DFT results

Compound	System	Theory	Remark	Result
fivefold-coordinated site on ScF3(100)	ligand transfer F* + GeCl4 → Cl* + GeFCl3, which hands Cl to a top Sc atom (originally bonded to 5 F), simulation cell with a 1.62 nm² cross-section parallel to the surface	rev-vdW-DF2//r2SCAN+rVV10	not checked against measurements	E_ads before reaction (negative = bound) -0.45 eV; ΔE_r from isolated reactants to desorbed products 0.25 eV; reaction energy with products still adsorbed, relative to the separated reactants -0.22 eV; product desorption energy 0.47 eV
Q³ α-cristobalite SiO2(101) surface (4.9 SiOH nm⁻²)	band of the symmetric C-H stretch of CH3 bonded to Si (3 modes per cell) at the reacting site before the step O-SiMe3* + HfCl4 → O-HfCl3* + SiMe3Cl (earlier: SiMe3(NMe2) binds at O-H and loses NMe2 as HNMe2), cell covering 1.6 square nanometres	PBEsol	such values missed their lab check in r2SCAN+rVV10	intensity-weighted band centre (harmonic) 2945 1/cm
excess Ru atom in non-crystalline La2Hf2O7	averaged over cells with only the lowest-energy site of each counted	r²SCAN	not checked against measurements; a learned potential made the glass	(4+/2+) thermodynamic transition level above the valence band edge 1.40 eV; (2+/+) thermodynamic transition level above the valence band edge 2.02 eV; (+/0) thermodynamic transition level above the valence band edge 2.32 eV; acceptor ionization energy (0/−) 3.25 eV
initially bare W(110), then modified (added O: 10.6 per nm²)	recoil ejection of W from the surface, kick along the outward normal to the W atom, which has 10 W-W and 3 W-O bonds to the surface and lies 1.16 Å below the highest atom, 0.85 nm² cell at 0 K	r2SCAN molecular dynamics	this method missed its lab check on differences between elements' cohesive energies; the free atom's calculated spin isn't the real one's; it probably has to squeeze past another atom; from the kinematics of one elastic head-on hit from behind, so not a sputtering threshold	incident He ion energy E_i at which T_max reaches the recoil threshold 210 eV; incident Ne ion energy E_i at which T_max reaches the recoil threshold 49.1 eV; incident Ar ion energy E_i at which T_max reaches the recoil threshold 29.8 eV; incident Kr ion energy E_i at which T_max reaches the recoil threshold 20.3 eV; incident Xe ion energy E_i at which T_max reaches the recoil threshold 18.0 eV; lowest primary electron energy able to impart the threshold recoil 815 keV
hydroxylated (-111) surface of monoclinic ZrO2 with 4.5 bridging OH groups per nm²	C atom (bonded to 3 H and C; one of 3 alike) of intact adsorbed (3-aminopropyl)triethoxysilane, adsorbed at an areal density of 0.75/nm²	r2SCAN ΔSCF on r2SCAN+rVV10 geometries	not checked against measurements; a bond of the surface opens	core-level C 1s binding-energy shift (relative to C bonded to 3 H and C in gaseous APTES) -0.32 eV; initial-state part of the C 1s shift (relative to C bonded to 3 H and C in gaseous APTES) 0.97 eV; final-state (screening) part of the C 1s shift (relative to C bonded to 3 H and C in gaseous APTES) -1.29 eV
SiH3CH3 adsorbed on Si-terminated CoSi2(111) precovered with 3.4 ethylcyclopentadienyl (EtCp) per nm²	1.49 nm² of surface per periodic cell	optB88-vdW//rev-vdW-DF2	the same calculation in rev-vdW-DF2 missed its lab check on clean surfaces; the layer has a lower arrangement that the search missed; the clean surface's cell may differ in width	change in adsorption energy relative to the clean surface (positive = weaker binding) -0.09 eV
COOH on N(CH3)2/Mo(110) at a precoverage of 2.7 N(CH3)2/nm²	1.12 nm² of surface per periodic cell	r2SCAN+rVV10//rev-vdW-DF2	the same calculation in rev-vdW-DF2 missed its lab check on clean surfaces	formation energy referenced to gas-phase H2O, CH4 and H2 0.55 eV; change in adsorption energy relative to the clean surface (positive = weaker binding) -0.05 eV
amorphous indium gallium zinc oxide with an atomic ratio of In:Ga:Zn = 5:1:6	O atom (of a hydroxyl; neighbours Zn at 2.05 Å (which has 4 O), In at 2.18 Å (6 O), In at 2.22 Å (5 O); H at 1.020 Å; 1.02 Å from the defect) at interstitial H (charge +1; as a hydroxyl; nearest metals Zn at 2.2 Å, In at 2.5 Å, Zn at 2.5 Å, In at 2.5 Å and In at 2.6 Å)	r²SCAN	not checked against measurements; a learned potential made the glass; without the cell's charged background, about 0.2 eV higher per unit of positive charge; with the core hole its sign may differ	O 1s BE shift (initial state only) vs. mean O BE of the defect-free film 0.25 eV; O 1s binding energy shift without final-state effects, relative to the same atom in the absence of the defect 0.71 eV
H-Si(100) surface (2×1, 1 H on each dimer atom)	etch step (*Si)SiBr3 → *SiBr + SiBr2(g) (SiBr2 leaving; once the site has reacted with 2 HBr), computational cell spanning 1.18 nm² in the surface plane	RPBE//r2SCAN+rVV10	r2SCAN+rVV10 missed its lab check on barriers; the saddle may be that of another motion	activation barrier 1.25 eV
ZnO	boron at the oxygen position, charge state +3, off-site B (interstitial–vacancy-like), free-carrier scattering neglected, defect concentration 1×10²⁰ cm⁻³, directionally averaged	r2SCAN + T-matrix and Boltzmann transport	this method missed its lab check on dopants that give free carriers; the defect's scattering is probably a little low	loss of lattice thermal conductivity (LTC) at 300 K 62 %; increase in inverse thermal conductivity at 300 K 34 m K/kW
hydrogen-terminated germanium (111) with one Ge-H bond per top-layer atom	etch step (*Ge)3GeH + Br(g) → (*Ge)3Ge• + HBr(g) (Br• taking H), computational cell spanning 1.25 nm² in the surface plane	rev-vdW-DF2//r2SCAN+rVV10	not checked against measurements	desorption energy of the gas-phase product 0.28 eV
In-Zn-O in the amorphous phase (In:Zn at. ratio 1:1)	O atom (bonded to 1 In and 3 Zn at 1.90 to 2.13 Å), quenched structure 7, no defects	LAK on r2SCAN geometries	such values missed their lab check; a learned potential made the glass; the sign means little, as η is near 1	nuclear quadrupole coupling constant C_Q of ¹⁷O 0.97 MHz
amorphous In-Zn oxide (In:Zn = 2:1)	O atom (neighbours In at 2.12 Å (which has 6 O), In at 2.14 Å (3 O), Zn at 2.15 Å (4 O), In at 2.20 Å (5 O); 2.47 Å from the defect) at an O vacancy with one H 3.6 Å away (charge 0; as H on metal; the missing O was bonded to 3 In; the metals nearest to the vacant site are In at 2.0 Å, In at 2.0 Å, In at 2.7 Å, In at 3.4 Å and In at 3.5 Å)	HSE06 on r2SCAN geometries	a learned potential made the glass; it may ionize in a larger cell; this form is never the stable one in HSE06	atomic s spin population ρ_s in the PAW sphere 0.004 electrons; p-projected spin density integrated over the atomic PAW sphere 0.037 electrons
excess Si atom in non-crystalline W50Si20N30	inserted into the largest voids, then relaxed, average over sites	PBEsol on r2SCAN geometries	the same calculation in r2SCAN missed its lab check; a learned potential made the glass; the glass settled further at some sites; some hops don't start from their lowest state; single hops understate the barrier to diffusion	smallest single-jump activation barrier 0.86 eV; transition-state solution energy for the easiest hop, relative to bulk silicon 1.10 eV
(100)-oriented Si0.5Ge0.5 with a 2×1 surface whose dimer atoms each carry one H	etch step (*Ge)SiH3 + *Ge-H → *Ge + *Ge + SiH4(g) (SiH4 leaving, with a neighbour's H; once the site has reacted with 2 H2), initial d(Si-H) = 1.48, 1.48, 1.49 Å and d(Si-Ge) = 2.39 Å at the reacting Si, 2.39 Å bond broken, cell area 1.22 nm²	HSE06-D3(BJ)//r2SCAN+rVV10	r2SCAN+rVV10 missed its lab check on barriers; may include the relief of strain in an etched pit; one random arrangement of the alloy	ΔE‡_rev (adsorbed products → TS) 0.64 eV
a single Co adatom on Rh(111) with a quarter monolayer of Cl	-	PBEsol	the added element's arrangement is assumed	distance to the closest Cl atom at the energetically most favorable site 2.14 angstrom; vertical adatom height in the most favourable adsorption site, referenced to the clean surface's outermost atom 0.06 angstrom; Bader charge at the lowest-energy site 0.63 e; size of the adatom's Hirshfeld spin moment at its lowest-energy binding site 1.74 μ_B